Simulation summary

HSE06 on r²SCAN+rVV10 geometries run on layered hexagonal Al₀.₇₅Sc₀.₂₅N (held flat) where O fills 6.25% of the anion sites and compensating vacancies fill 2.08% of the cation sites, epitaxially strained to the (0001) plane of the wurtzite phase at +2% biaxial strain, single Al₃₅Sc₁₂N₄₅O₃ SQS (remark: not checked against measurements) finished: film energy relative to the wurtzite-type film = 164.0 meV per formula unit
r2SCAN run on (Ca, Zr) co-doped layered hexagonal AlN with 16.7% Ca and 16.7% Zr on the cation sites, layers held flat, epitaxially strained to the (0001) plane of the wurtzite phase at +1% biaxial strain, single Al₃₂Ca₈Zr₈N₄₈ SQS (remark: not checked against measurements) finished: film energy relative to the wurtzite-type film = 259.1 meV per formula unit